First-principles data

Crystal; Space group; Case; Method; Remark; Result
hexagonal HfB2; P6/mmm; F at an interstitial site (F_i), F at its preferred site, with 3 Hf and 8 B in its coordination shell; DFT (r2SCAN); -; "minimum F-Hf distance 1.98 Å; minimum F-B distance 2.02 Å; F offset from the nearest ideal B position 1.74 Å"
free-standing ZrO2 slab (parent phase: monoclinic P21/c, orientation: (001), cation layers: 6); -; 2x1 cell, bare film, Al-doped at 1 Zr sites with 1 interstitial H, cell area 54 Å², dopants in the 2nd cation layer; r2SCAN+rVV10; "not checked against measurements; the k-mesh can miss a band edge"; "ionisation energy I for the face near the dopant sites 8.00 eV; ionization energy at the surface far from the dopants 8.11 eV; dopant-side electron affinity 3.67 eV; far-side electron affinity 3.79 eV; calculated bandgap energy (counting any surface states) 4.32 eV"
the aqueous cleavage of the Sc-N bond of Sc(OH)2(H2O)-NHSc(OH)2(H2O) (a cluster model of ScN) by H3PO4; -; 3 further explicit waters, etchant at 1 mol/L, a path on which the metal first binds the new group; ωB97M-V/SMD//B3LYP-D4; "this method missed its lab check; the metal has fewer neighbors than in many solids, so may react far more easily than its film; the metal may hold too few waters; ωB97M-V's barriers on metals are below measured ones; forms with a further bridge, which can be much lower, were left out"; "gas-phase electronic contribution to the activation free energy at 25 °C -19.5 kJ/mol; continuum solvation contribution to the Gibbs energy of activation at 25 °C 94.2 kJ/mol; thermal enthalpy contribution to the Gibbs free energy of activation at 25 °C -0.8 kJ/mol; -TΔS term in the Gibbs free energy barrier at 25 °C 1.9 kJ/mol"
amorphous In2O3; -; O atom (neighbours In at 2.07 Å (which has 5 O), In at 2.08 Å (5 O), In at 2.11 Å (4 O)), defect-free, melt-quenched sample 7, broadened by 1 eV, energy scale aligned to the experimental peak of ZnO; r2SCAN with a full core hole; "such values missed their lab check; a learned potential made the glass"; "O K-edge absorption onset at a cross section of 0.25 Mb 531.33 eV; E_centroid (O K-edge XAS, 528–548 eV) 538.60 eV; energy position of peak 1 of 4 in the O K-edge X-ray absorption near-edge structure 533.2 eV; E_peak (O K-edge XAS, 2nd of 4 peaks) 536.1 eV; E_peak (O K-edge absorption, peak 3 of 4) 540.1 eV; position of the 4th of 4 absorption peaks at the O K edge 546.1 eV"
N on O's site with added H near the interface of amorphous HfO2 on amorphous InGa3Zn2O8; -; 0.6 Å into the amorphous InGa3Zn2O8 from interface 1; DFT (r2SCAN); "one site in one model; includes a wider rearrangement of the stack; the passivant doesn't stay bonded at the defect; not checked against measurements"; "binding energy of H relative to a free H atom (positive if bound), charge state +4 before and after binding 3.91 eV; binding energy of H relative to a free H atom (positive if bound), charge state +3 before and after binding 3.32 eV; binding energy of H relative to a free H atom (positive if bound), charge state +2 before and after binding 3.01 eV; binding energy of H relative to a free H atom (positive if bound), charge state +1 before and after binding 3.01 eV"
amorphous InGaZnO_x (In/Ga/Zn molar ratio 2/3/1); -; "O atom (bonded to 3 In and 1 Zn; 2.91 Å from the defect) at interstitial H (charge -1; as H on metal; nearest metals In at 1.9 Å, In at 2.0 Å, Ga at 2.7 Å, In at 3.1 Å and Zn at 3.2 Å)"; DFT (r2SCAN); "such values missed their lab check; a learned potential made the glass; usually not the lowest form at this charge; includes a lasting rearrangement of the glass"; "C_Q(¹⁷O) 3.42 MHz; asymmetry parameter of the nuclear quadrupole interaction 0.74"
first transition state in the aqueous cleavage of the Si-O bond of Si(OH)3-OB(OH)3⁻ (a cluster model of borosilicate glass) by H3PO4 with H3O⁺; -; "3 further explicit waters, etchant at 1 mol/L, its parts already together, associative path; at this point: Si-O forms"; ωB97M-V/SMD//B3LYP-D4; -; "Wiberg index of the scissile Si–O bond to the leaving group 0.68; IAO charge on the central Si atom 1.89 e; IAO partial charge of the leaving oxygen atom -0.87 e; WBI of the forming Si–O bond 0.28"
otherwise clean (10-10)-oriented GaN surface; -; "reaction H2O(g) + Cl* → OH* + HCl(g) (exchange with a surface group; the molecule's H atom bonds to the surface group's Cl atom, and the rest of the molecule stays on the surface) at a surface Ga atom, adjacent N-H group, surface supercell of 1.32 nm²"; ωB97M-V//r2SCAN+rVV10; not checked against measurements; "adsorption energy before reaction (negative if bound) -1.65 eV; energy of the separated products relative to the separated reactants 1.08 eV"
amorphous InGaZnO_x (In/Ga/Zn molar ratio 2/1/3); -; O atom (bonded to 2 In and 1 Ga at 1.84 to 2.17 Å), pristine, quenched model 6; DFT (r2SCAN); "such values missed their lab check; a learned potential made the glass"; "C_Q(¹⁷O) 4.48 MHz; asymmetry parameter of the nuclear quadrupole interaction 0.44"
amorphous InGaZnO4; -; "O atom (bonded to 2 In and 2 Zn; 2.59 Å from the defect) at an O vacancy holding one H (charge -1; as H on metal; the missing O was bonded to 1 In, 1 Ga and 1 Zn; nearest metals Ga at 1.7 Å, Zn at 1.7 Å, In at 2.4 Å, Ga at 2.6 Å and In at 2.9 Å)"; HSE06 on r2SCAN geometries; "such values missed their lab check; a learned potential made the glass; it may ionize in a larger cell; metals trap two of the electrons, and in HSE06 such forms are almost never as stable as charge +1"; C_Q(¹⁷O) 1.35 MHz
reactant complex of the gas-phase abstraction Ru(cymene)(chd) + OH → Ru(cyclo[C(CH(CH2)(CH3))CHCHC(CH3)CHCH])(chd) + H2O; -; "doublet; chd: 1,3-cyclohexadiene, cymene: p-cymene"; r2SCAN-D4//ωB97X-D3(BJ); not checked against measurements; H(298 K) − ΣH(free reactants, 298 K) -139.6 kJ/mol
F_O in amorphous In-Zn oxide (In:Zn = 1:5); -; O site originally coordinated by four Zn atoms at 1.93, 1.99, 2.04 and 2.07 Å; HISS; "a learned potential made the glass; not checked against measurements; one site in one model; one of its charges may have a lower form; in a larger cell the conduction band may take its electrons"; (-/+) CTL below the CBM -1.45 eV
hydroxylated monoclinic ZrO2(001) with 7.5 bridging OH per nm²; -; etch step HCl(g) → Cl (on 1 Zr) + H (on 1 O) (HCl splitting its H-Cl bond, starting over Zr and O), cell area 1.07 nm²; HSE06-D3(BJ)//r2SCAN+rVV10; -; "calculated initial thin-slab band gap including surface states 5.52 eV; slab valence band maximum (VBM) including surface states, relative to vacuum, before reaction -7.86 eV; E_LUMO − E_vac of the slab before reaction -2.35 eV; calculated gap between the highest occupied and lowest unoccupied levels of the thin slab with adsorbed products, including surface states 5.18 eV"
amorphous gallium zinc oxide with an atomic Ga:Zn ratio of 1:2; -; "Ga atom (with a share of the trapped electrons; neighbours O at 1.86, 1.87 and 1.99 Å; nearest metal Zn at 2.44 Å; 2.39 Å from the defect) at interstitial H (charge -1; as a hydroxyl; nearest metals Ga at 2.4 Å, Zn at 2.5 Å, Zn at 2.5 Å, Zn at 2.7 Å and Zn at 2.7 Å)"; HSE06 ΔSCF on r2SCAN geometries; "not checked against measurements; a learned potential made the glass; metals trap two of the electrons, and in HSE06 such forms are almost never as stable as charge +1; includes a lasting rearrangement of the glass; without the cell's charged background, about 0.2 eV higher per unit of positive charge"; ΔE_B(Ga 2p) with respect to the pristine-film Ga average -0.62 eV
gaseous SiF4(NHMe2); -; name: (dimethylamine)tetrafluorosilicon; G0W0@ωB97X-D3(BJ)//ωB97X-D3(BJ); -; "negative of the energy of occupied level 13 relative to vacuum, counted from the highest, degenerate levels grouped 18.6 eV; negative of the energy of occupied level 14 relative to vacuum, counted from the highest, degenerate levels grouped 19.8 eV"
a regular Ga-O bond near the interface of Al2O3 on GaN(0001); -; 0.1 Å into the amorphous Al2O3 from interface 1, the Ga face, (0001), of GaN against Al2O3, total charge 0, reaction: among the atoms of Ga-O + HF, a step that breaks Ga-O, Al-F, O-H and Al-F and forms Ga-F, O-H, O-Al and O-Al; HISS; "one path at one site in one model; not checked against measurements"; "E_IS − E(site⁰) − E(HF, gas) -1.00 eV; E_FS − E(site⁰) − E(HF, gas) 0.28 eV"
Ga_Ni in a-Ni60Nb40; -; sample mean, one value per site; DFT (r2SCAN); "not checked against measurements; a learned potential made the glass; only 2 sites gave a value"; substitution energy with bulk Ga and bulk Ni as reference states -0.19 eV
H-covered Si(001)-(2×1) with unrebonded SB step edges, apart from the reacting sites; -; "reaction SiCl3* + H* → SiCl2* + HCl(g) (elimination from an adsorbed fragment; the group's Cl leaves with the other site's H) at two neighbouring atoms of a step's edge (Si-SiCl3 and Si-H), 4.73 nm² supercell"; HSE06-D3(BJ)//r2SCAN+rVV10; not checked against measurements; E_rxn to the isolated products, best site sampled 2.31 eV
surface reaction CH3CH(CH3)OH_ads → CH3CH(CH2)OH_ads + H_ads on Mo(110) with 2.9 × 10¹⁴ cm⁻² of preadsorbed (CH3)3CN; -; supercell area of 1.75 nm²; RPBE//rev-vdW-DF2; -; TS energy vs. gas-phase reactant 2.07 eV
HfO2(-111) (monoclinic, fluorinated, F coverage 18.3 nm⁻²); -; B atom (bonded to 3 F, and to F of the surface) of intact adsorbed BF3, coverage 0.76 × 10¹⁴ cm⁻²; PBEsol ΔSCF on r2SCAN+rVV10 geometries; "not checked against measurements; the surface is metastable, as it has a lower form; a bond of the surface opens"; B 1s binding energy shift relative to B bonded to 3 F in gas-phase BF3 -1.43 eV
the aqueous cleavage of the Ge-O bond of Ge(OH)3-OGe(OH)3 (a cluster model of GeO2) by water; -; 2 further explicit waters, in pure water, associative path; PBE0-D3(BJ)/SMD//B3LYP-D4; this method missed its lab check; "ΔG‡ at 25 °C (maximum rise in G from the reactants or any prior minimum) 54.5 kJ/mol; log10 of the pseudo-first-order Eyring rate constant per bond in s⁻¹ at 25 °C in pure water 3.2"
quartz (SiO2); P3_221; silicon–oxygen divacancy (V_Si–V_O), lowest formation energy configuration for each q; hybrid DFT (HSE06); "the supercell may bias an open shell's anisotropy; depends on the cell's size; a charge isn't stable at this strain; not checked against measurements"; change in defect formation energy at -2% biaxial strain in the (001) plane for charge state -1, with the Fermi level at the VBM 72 meV
amorphous gallium zinc oxide with an atomic Ga:Zn ratio of 1:5; -; "O atom (bonded to 1 Ga and 3 Zn; 3.54 Å from the defect) at interstitial H (charge +1; as a hydroxyl; nearest metals Zn at 2.4 Å, Zn at 2.6 Å, Zn at 3.1 Å, Ga at 3.1 Å and Zn at 3.1 Å)"; HSE06 on r2SCAN geometries; "such values missed their lab check; a learned potential made the glass"; C_Q(¹⁷O) 1.81 MHz
product complex of the gas-phase abstraction MoH2(EtCp)2 + OH → MoH(EtCp)2 + H2O; -; total electron spin 1/2; PW6B95-D3(BJ)//ωB97X-D3(BJ); not checked against measurements; H(298 K) − ΣH(free reactants, 298 K) -233.8 kJ/mol
atomic B on the Al-terminated Al3Ti(110) surface; -; 1.4 B atoms/nm², most stable site; rev-vdW-DF2; -; "ν_min(B) (lowest of 3 modes, fixed host) 312 cm^-1; middle of the three vibrational frequencies of B (host atoms fixed) 448 cm^-1; highest of the three vibrational frequencies of B (host atoms fixed) 464 cm^-1"
a bilayer of GaSe-type Ga2SSe (Se-Ga-Ga-S from the bottom) on PtSe2 midway between AbC AbbA and AbC BccB stacking; -; sites lettered from the bottom, anions in capitals, strained to a common lattice; optB86b-vdW; not checked against measurements; electrostatic potential difference (vacuum above minus vacuum below) -109.8 mV
(La, Al) co-substituted perovskite BaTiO3 (1 La on Ba sites and 1 Al on Ti sites per 8 formula units); -; single SQS cell clamped at its stress-free shape and volume, R3m space group, pseudocubic setting with a ≤ b ≤ c, one domain, T = 0 K; r2SCAN+rVV10 with PBEsol's Born charges and ε∞; "this method missed its lab check; the cell is polar, so this may be a frozen ferroelectric's response"; "min. principal dielectric constant (static) 58.5; median eigenvalue of the static permittivity tensor ε_s 109; maximum principal static relative permittivity 109"
grain-boundary diffusion of H along the (10-13)[1-210] symmetric tilt boundary of hcp Ru; -; -; RPBE; the same calculation in r2SCAN missed its lab check; "H interstitial migration barrier along [1-210] 0.37 eV; H interstitial migration barrier along [30-3-2] 0.85 eV"
free-standing ZrO2 slab (parent phase: polar orthorhombic Pca21, orientation: (111), cation layers: 6); -; c as the polar axis, (1×2) cell, adsorbates: 2 OH⁻ (positive face) and 2 H⁺ (negative face), defects per 92 Å² cell: 2 Y_Zr and 1 V_O, dopant site: outermost cation layer at the positive polar face; r2SCAN on r2SCAN+rVV10 geometries; the same calculation in r2SCAN+rVV10 missed its lab check; energy of segregation from the film centre (negative if exothermic) -1.453 eV per Y
amorphous-SiO2/β-Ga2O3(001) stack; -; mean line of the regular O atoms inside the amorphous SiO2 in a stack; PBEsol on HSE06 geometries; one small model of the interface; std. dev. over atoms of the initial-state O 1s BE shift 0.14 eV
Ba,Ta-codoped polar orthorhombic HfO2 (Pca2₁) with 6.25% Ba and 12.5% Ta on the cation sites; -; cell and ions relaxed to zero stress, single Hf26Ta4Ba2O64 SQS cell; r2SCAN+rVV10; -; "Bader charge of Ta (average) 3.03 e; Bader charge of Hf (average) 2.73 e; Bader charge of Ba (average) 1.53 e; Bader charge of O (average) -1.34 e"
hexagonal TaSi2; P6_222; Ir diffusion by exchange with a vacancy, substitutional on the Ta site, paired with V_Ta; optB86b-vdW on r2SCAN geometries; not checked against measurements; solute–vacancy binding energy (positive = attractive) 0.37 eV